Simulation summary

| formula | symmetry | system | functional | remark | result |
|---|---|---|---|---|---|
| Cd5SeS2Te2 | Cm | - | Stillinger-Weber (force field) | - | shear modulus (Hill average) 27.94 GPa; Young's modulus (Hill average) 70.80 GPa; highest zone-centre vibration of the computed cell 357.0 cm⁻¹; energy of mixing from Cd5S3Te2 and Cd5Se3Te2 in the Imm2 structure 1.777 meV/atom; Poisson's ratio (Hill average) 0.267; longitudinal speed of sound in a polycrystal 3.984 km/s |
| Y8P3S4 | C2/m | H(i)⁰, 30-site supercell | r2SCAN | - | largest shift of a host atom 0.013 Å |
| Fe3Ga | Pm-3n | Cr substituting for Fe, 1 in 24 | PBEsol | doubtful | density of states within about 0.4 eV of the Fermi level 0.769 states/eV per atom; spin polarisation near the Fermi level -7.16 %; net spin moment of the cell 46.43 μB; largest spin moment on one atom 2.306 μB |
| RuNiCu8Al2 | P3m1 | - | HISS | - | density of states within about 0.4 eV of the Fermi level 0.305 states/eV per atom |
| CaLa2P | - | film, in (11-20) orientation,, ca. 8 Å thick, in the ordered crystal's own setting, outermost Ca sites occupied by Mg | r2SCAN | - | density of states within about 0.2 eV of the Fermi level 1.173 states/eV per atom |
| GdTlSe2 | R-3m | (11-20) face, 6.2 Å slab | r2SCAN | - | electron affinity 3.4 eV |
| Fe2Al | I4/mmm | (100) face, 7.2 Å slab | rMS-RPBEl | - | computed band gap 0.0 eV |
| Mn4CoNi3 | Fmm2 | - | BLYP | not the ground state; doubtful: it includes the strain energy of another functional's geometry | energy of formation 0.1 eV/atom |
| BaHfSe3 | Cmcm | (001) face, 5.2 Å slab | r2SCAN | - | ionization energy 4.9 eV |
| Hf2VTe6 | C2/m | isolated sheet, layer count 1 | r2SCAN | - | density of states within about 0.2 eV of the Fermi level 0.337 states/eV per atom; spin polarisation near the Fermi level 55.49 %; largest spin moment on one atom 1.934 μB |
| Y6ZnTe2 | P-62m | Se substituting for Te, 1 in 6 | LDA | - | density of states within about 0.4 eV of the Fermi level 1.266 states/eV per atom |
| Sr2NiCu | - | film, in (10-10) orientation,, ca. 7 Å thick, in the ordered crystal's own setting, outermost Cu sites occupied by Co | HSE06 | - | work function 2.8 eV |
| Sc5SiS4 | I4/m | - | MS-B86bl | - | density of states within about 0.2 eV of the Fermi level 0.414 states/eV per atom |
| Hf2Zr3Se7Te3 | Cm | isolated sheet, 2 layers thick | r2SCAN+D3(BJ) | - | cleavage energy 0.4 J/m2 |
| Hf3Ti4N7 | R-3m | Pb substituting for Hf (site 2 of 2), 16.7% Pb | PBEsol | - | density of states within about 0.4 eV of the Fermi level 0.325 states/eV per atom |
| TaTi2Sn2Se10 | C2/m | - | r2SCAN+D3(BJ) | - | energy of formation -0.8 eV/atom |
| AgNCO | R3m | H(i)⁰, 32-site supercell | HSE06 | doubtful | computed widest gap near the Fermi level 1.813 eV |
| K2OsRuO6 | R-3m | - | PET-OMat-S (machine-learned potential) | - | volume 12 Å³/atom |
| Cs3GaF6 | R-3 | (11-20) surface, 6.7 Å film | LDA | - | ionization energy 6.5 eV |
| MgHf2C | R3m | (11-20) face, 8.1 Å slab | PET-MAD-S 1.6 (machine-learned potential) | - | surface energy 2.1 J/m2 |
| VSi2O6 | C2/c | (001) face, 5.0 Å slab | HSE12s | - | largest spin moment on one atom 0.841 μB |
| SrMgIrGe2 | I-4m2 | neutral Ir vacancy, 25-atom cell | PBEsol | - | density of states within about 0.4 eV of the Fermi level 0.528 states/eV per atom |
| TiV4Pt5 | P4/mmm | - | r2SCAN+D3(BJ) | - | density of states within about 0.2 eV of the Fermi level 0.702 states/eV per atom |
| LaTl5Te4 | C2/m | (110) face, 8.9 Å slab | HSE12 | - | computed band gap 1.8 eV |